Computed values

Compound; Symmetry; Functional; K0 [GPa]
Rh2Te (rhodium telluride); I4/mmm; PBE; 155
CoAu2Ga6 intermetallic; Immm; r²SCAN; 105
Os2VAl intermetallic; P4/mmm; r²SCAN; 285
RbKNaSb (rubidium potassium sodium antimonide); F-43m; r2SCAN+rVV10; 18
Lu3PS3; Pmmm; r²SCAN; 75
Ag2HgGeTe4; I-4; r2SCAN+rVV10; 46
EuNi5InAs2 (europium nickel indium arsenide); P4/mmm; r²SCAN; 100
Cs5AuBi2 intermetallic; I4/mcm; r2SCAN+rVV10; 11